Q: What does HSE06 on r2SCAN+rVV10 geometries give for rs-CaO (16-f.u. supercell, 4 Ca replaced with Mg) (a single unstressed quasi-random cell) (remark: not checked against measurements)?
A: The energy relative to 0.75 rock-salt CaO + 0.25 rock-salt MgO is 155.8 meV per formula unit.